Computed values

## oxygen vacancy near the GeO2/Ge(001) interface, 3.5 Å into the a-GeO2 layer from interface 2, bonded to 2 Ge, EF at EV(Ge), reference: O2 molecules
hybrid DFT (HSE06) results
remark: one site in one model; not checked against measurements
defect formation energy in charge state +2: 5.18 eV
defect formation energy in charge state +1: 4.76 eV
defect formation energy in charge state 0: 3.79 eV
defect formation energy in charge state -1: 4.74 eV
defect formation energy in charge state -2: 6.03 eV

## CH3C(CH)NC(CH3)(O)O on Cu(111)
RPBE//rev-vdW-DF2 results
remark: the same calculation in rev-vdW-DF2 missed its lab check
E_f (vs. CH4(g), NH3(g), H2O(g), H2(g)): 9.65 eV

## substitutional Cl on the O site in amorphous In-Ga-O (In:Ga = 1:2), O site with bonds to Ga (1.94, 1.97 Å) and In (2.19 Å) before defect formation, εF at the CBM, μ = ½E(Cl2) and ½E(O2)
HSE06 (relaxed in HSE06) results
remark: a learned potential made the glass; not checked against measurements; one site in one model; includes a lasting rearrangement of the glass
formation energy in charge state -1: 2.79 eV

## Ta(CH3OH)(CH3O)3N adsorbed on N-terminated ε-TaN(10-11)
RPBE//rev-vdW-DF2 results
remark: the same calculation in rev-vdW-DF2 missed its lab check
formation energy relative to Ta(s), CH4(g), H2O(g), NH3(g) and H2(g): 0.44 eV

## Mo(C2H4)F4 on Mo(110)
RPBE//rev-vdW-DF2 results
remark: the same calculation in rev-vdW-DF2 missed its lab check; some starts fell apart, so it may be short-lived
energy of formation from Mo(s), CH4(g), HF(g) and H2(g): -0.86 eV

## SiCH3 on Ni(111)
rev-vdW-DF2 results
remark: this method missed its lab check
formation energy referenced to gas-phase CH4, SiH4 and H2: -1.19 eV

## N on O's site in amorphous Ga-Zn oxide (Ga:Zn = 5:1), at an O site originally bonded to Ga at 1.79 Å, Ga at 1.88 Å, Ga at 1.91 Å, Fermi level at the conduction band minimum, against ½N2 and ½O2
DD-PBE0 results
remark: a learned potential made the glass; not checked against measurements, and a related check on crystals missed; a single hole may be bound too weakly; one site in one model
formation energy in charge state 0: 4.66 eV

## CH3CH(CH3)NC(CH3)(O)NCH(CH3)CH3 on Co(0001)
RPBE//rev-vdW-DF2 results
remark: the same calculation in rev-vdW-DF2 missed its lab check
E_f (vs. CH4(g), NH3(g), H2O(g), H2(g)): 10.90 eV

## SiClI adsorbed on the Si-terminated (10-11) surface of hexagonal MoSi2
RPBE//rev-vdW-DF2 results
remark: the same calculation in rev-vdW-DF2 missed its lab check; the surface itself rearranges
E_f (vs. HCl(g), SiH4(g), HI(g), H2(g)): -1.67 eV

## CH2N adsorbed on the Mo/N-terminated (001) surface of β-Mo2N
RPBE//rev-vdW-DF2 results
remark: the same calculation in rev-vdW-DF2 missed its lab check
formation energy referenced to gas-phase CH4, NH3 and H2: 1.23 eV

## surface-bound SiH3SiHSiH3 on silicon-terminated Mo3Si(110)
optB88-vdW//rev-vdW-DF2 results
remark: the same calculation in rev-vdW-DF2 missed its lab check; an adsorbate has partly split
formation energy referenced to gas-phase SiH4 and H2: -1.83 eV

## fluorine interstitial (F_i) in a-In-Ga-Zn-O with In:Ga:Zn = 2:1:3, fluoride site at q = -1, F–In bond lengths 2.15, 2.17 and 2.62 Å, EF at the CBM, referenced to ½F2
DFT (r2SCAN) results
remark: a learned potential made the glass; not checked against measurements; one site in one model
formation energy in charge state -1: -3.50 eV